Simulation summary

CaPu₂I₆ (C2/m) by r2SCAN+rVV10 → average atomic basin volume of calcium from Bader analysis 14.5 Å³, average atomic basin volume of plutonium from Bader analysis 25.0 Å³, average atomic basin volume of iodine from Bader analysis 49.9 Å³
CaSnVO₅ (C2/c) by r2SCAN+U → band gap pressure coefficient 5.8 meV/GPa, calculated volumetric deformation potential of the energy gap -0.60 eV, calculated direct-gap volume deformation potential aV -1.07 eV, volume dependence of the magnetic moment, ∂ln m/∂ln V 0.11, bulk modulus of elasticity 105 GPa
La2ScCo9 (R-3m) by r2SCAN → ρ × λ (worst axis) 20.8 ×10⁻¹⁶ Ω m², spin polarization of the current 51 %
alpha-Mn₂GeO₄ by r2SCAN+U → electron DOS effective mass 0.37 mₑ, CB effective density of states at 300 K 5.7e+18 cm^-3, spacing of the two lowest conduction bands in the spin channel of the CBM 1.41 eV, hole effective mass mh* 4.3 mₑ, hole density-of-states effective mass 7.0 mₑ, effective valence band density of states (300 K) 4.7e+20 cm^-3
Pu₅Ru₃ (I4/mcm) by r2SCAN → 6d-projected electron count per Pu site in the occupied bands 2.2, DOS-weighted average of E − EF over occupied Pu 6d states -2.24 eV, 5f-projected electron count per Pu site in the occupied bands 5.3, DOS-weighted average of E − EF over occupied Pu 5f states -1.13 eV, 4d-projected electron count per Ru site in the occupied bands 7.2, DOS-weighted average of E − EF over occupied Ru 4d states -2.28 eV
Sc₅Co₄Pt (P4/mmm) by r2SCAN → Fermi-level density of states g(EF) in the presence of SOC 0.34 per eV per atom, spin-orbit-corrected cohesive energy E_coh 4.88 eV/atom
Hf₅TiC₅ (C2/m) by r2SCAN → elastic stiffness constant C11 435 GPa, elastic stiffness constant C12 98.0 GPa, elastic stiffness constant C13 122 GPa, elastic stiffness constant C22 466 GPa, elastic stiffness constant C23 94.7 GPa, elastic stiffness constant C33 421 GPa
Ta₄Nb₄Tc (I4/mmm) by r2SCAN → interband ε2 at 0.5 eV 111, interband ε2 at 0.75 eV 54, interband ε2 at 1 eV 25, interband ε2 at 1.25 eV 18, interband ε2 at 1.5 eV 17, interband ε2 at 2 eV 20
Bi₂CoSnO₆ (P2₁/c) by HSE06 → calculated minimum direct band gap 3.83 eV, calculated Eg^SOC 3.36 eV
EuZn2 (Imma) by r2SCAN → mean Bader charge on europium atoms 1.20 e, mean Bader charge on zinc atoms -0.60 e
PbMnPtO6 (P-31c) by r2SCAN → formation energy per atom -1.21 eV/atom
Hf₂PtAl₂ (P4/mbm) by r2SCAN → average interband ε₂ between 800 and 2500 nm 20